{"formula": "a-Al2SiO5", "case": "one Ne atom, at one cell's bottleneck, in a ring of 4 Al, 2 Si and 6 O atoms, centred 1.43 Å from the nearest atom of the undisturbed glass, closest contact Ne to O 2.23 Å, at the transition state", "xc": "r2SCAN+rVV10", "remark": "a learned potential made the glass", "guest harm. vib. freq. (highest, glass fixed) [1/cm]": 410, "2nd highest guest harmonic frequency in the frozen-host approximation [1/cm]": 170}
{"formula": "silicon-rich hydrogenated amorphous silicon nitride (SiN:H) with 13% H (modelled as Si52N56H16)", "case": "one He atom, at one cell's bottleneck, in a ring of 6 Si and 6 N atoms, centred 1.89 Å from the nearest atom of the undisturbed glass, closest contact He to N 2.14 Å, at the transition state", "xc": "r2SCAN+rVV10", "remark": "the glass is a bond-switching model", "guest harm. vib. freq. (highest, glass fixed) [1/cm]": 760, "2nd highest guest harmonic frequency in the frozen-host approximation [1/cm]": 490}
{"formula": "borosilicate glass with an atomic ratio B:Si = 4:15 (modeled as Si30B8O72)", "case": "one He atom, energetically preferred site in one glass model, centered 3.09 Å from the nearest atom of the unperturbed network, closest approach He–O at 3.10 Å, guest at rest", "xc": "r2SCAN+rVV10", "remark": "the glass is a bond-switching model", "guest harm. vib. freq. (highest, glass fixed) [1/cm]": 80}
{"formula": "amorphous GeS2", "case": "one HF molecule, at one cell's bottleneck, centred 2.71 Å from the nearest atom of the undisturbed glass, closest contact H to S 2.42 Å, at the transition state", "xc": "r2SCAN+rVV10", "remark": "a learned potential made the glass", "guest harm. vib. freq. (highest, glass fixed) [1/cm]": 3870, "2nd highest guest harmonic frequency in the frozen-host approximation [1/cm]": 350, "harmonic vibrational frequency of the guest's 3rd highest mode with the glass atoms frozen [1/cm]": 160, "rigid-host harmonic frequency ω of guest mode 4 (in descending order of frequency) [1/cm]": 110, "rigid-host harmonic frequency ω of guest mode 5 (in descending order of frequency) [1/cm]": 80}
{"formula": "a-GeSe", "case": "one N2 molecule, at one cell's bottleneck, in a ring of 10 Ge and 6 Se atoms, centred 2.32 Å from the nearest atom of the undisturbed glass, closest contact N to Se 2.79 Å, at the transition state", "xc": "r2SCAN+rVV10", "remark": "a learned potential made the glass", "guest harm. vib. freq. (highest, glass fixed) [1/cm]": 2360, "2nd highest guest harmonic frequency in the frozen-host approximation [1/cm]": 250, "harmonic vibrational frequency of the guest's 3rd highest mode with the glass atoms frozen [1/cm]": 210, "rigid-host harmonic frequency ω of guest mode 4 (in descending order of frequency) [1/cm]": 200, "rigid-host harmonic frequency ω of guest mode 5 (in descending order of frequency) [1/cm]": 170}
{"formula": "a-La2Si2O7", "case": "one triplet O2 molecule, most stable site in a single supercell, center 2.67 Å from the nearest unperturbed host atom, shortest guest–host distance d(O–O) = 2.65 Å, static", "xc": "r2SCAN+rVV10", "remark": "a learned potential made the glass; the search can miss sites where the gas takes an electron or reacts", "guest harm. vib. freq. (highest, glass fixed) [1/cm]": 1600, "2nd highest guest harmonic frequency in the frozen-host approximation [1/cm]": 190, "harmonic vibrational frequency of the guest's 3rd highest mode with the glass atoms frozen [1/cm]": 180, "rigid-host harmonic frequency ω of guest mode 4 (in descending order of frequency) [1/cm]": 140, "rigid-host harmonic frequency ω of guest mode 5 (in descending order of frequency) [1/cm]": 130, "rigid-host harmonic frequency ω of guest mode 6 (in descending order of frequency) [1/cm]": 110}
{"formula": "amorphous LaAlO3", "case": "one Ar atom, at one cell's lowest site, centred 2.12 Å from the nearest atom of the undisturbed glass, closest contact Ar to O 2.85 Å, at rest", "xc": "r2SCAN+rVV10", "remark": "a learned potential made the glass; bonds of the glass change; counted from a lower form of the glass; a structure isn't fully relaxed", "guest harm. vib. freq. (highest, glass fixed) [1/cm]": 170, "2nd highest guest harmonic frequency in the frozen-host approximation [1/cm]": 160, "harmonic vibrational frequency of the guest's 3rd highest mode with the glass atoms frozen [1/cm]": 110}
{"formula": "a-HfAl2O5", "case": "one Ar atom, at one cell's bottleneck, in a ring of 4 Al, 1 Hf and 5 O atoms, centred 0.97 Å from the nearest atom of the undisturbed glass, closest contact Ar to Al 2.41 Å, at the transition state", "xc": "r2SCAN+rVV10", "remark": "a learned potential made the glass; bonds of the glass change; a lower path may be missing", "guest harm. vib. freq. (highest, glass fixed) [1/cm]": 320, "2nd highest guest harmonic frequency in the frozen-host approximation [1/cm]": 250}